Computed values

The (001) surface of La16TbIr15O48 (P1) was studied in DFT-r2SCAN (remark: perhaps lowered by a distortion), where its surface energy equals 1.4 J m⁻².
Within DFT-r2SCAN, Ag8Ru8O27 (P-1, triclinic) (remark: the magnetic order is undecided) is found to have a total magnetic moment per atom of 0.0 μB per atom.
a LuSb3Se6(001) slab (P21/c, monoclinic) (slab: large) was studied in the study of adsorption in HSE06 (starting from r2SCAN+rVV10's structures), where its HSE06 adsorption energy of CO equals -0.43 eV.
Within DFT-HSE06, MgCd4O5 (C2/m, monoclinic) is found to have a computed Eg^dir of 1.80 eV.
Within optB86b-vdW, K2Li4O3 (I4/mmm) is found to have a crystal density of 2.48 g cm⁻³ and an E_hull (compound itself excluded from the hull) of 24 meV per atom.
Within r2SCAN+rVV10, RbGaGe4Se10 (I-4, tetragonal) is found to have a total magnetic moment per atom of 0.0 μB per atom.
A substitutional fluorine impurity at the oxygen site in CaTaO2N (calcium tantalum oxynitride) (P212121, orthorhombic) was studied in derived from HSE06+D3, and from a hydrogen-like model (on r2SCAN's band mass), and from the study of a defect (r2SCAN, against HSE06's band edges), where its formation energy of the donor in its ionized state for EF at the bottom of the conduction band equals 1.45 eV.
Bi2Ti2O7 (bismuth pyrotitanate) (Ima2, orthorhombic) was studied in DFT-r2SCAN, where its crystal density equals 7.25 g cm⁻³, its E_hull (compound itself excluded from the hull) equals 18 meV per atom and its cohesive energy of the solid equals 5.49 eV/atom.
Within DFT-HSE06, ZrTi2Ta2MoO14 (P21/m, monoclinic) is found to have a computed Eg^dir of 3.32 eV.
Within DFT-r2SCAN, Hf3Ge2Nb2N4 (P-6m2, hexagonal) is found to have a volume of 13 Å3/atom.
Within DFT-r2SCAN, Hf2Au2N (P-3m1, trigonal) is found to have a bulk elastic modulus of 162 GPa.
Mg6Pt5Zn2 (Fd-3m, cubic) (without spin polarization) was studied in DFT-r2SCAN, where its formation energy equals -0.7 eV/atom.